compound & system & method & remark & ⟨ε∞⟩ \\
\hline
lead-doped ZrO2 in the polar Pca2_1 phase, Pb on 3.12% of cation sites with compensating V_O on 1.56% of O sites & 0 GPa, Zr31PbO63 quasirandom supercell, single configuration & hybrid DFT (HSE06) & not checked against measurements & 4.73 \\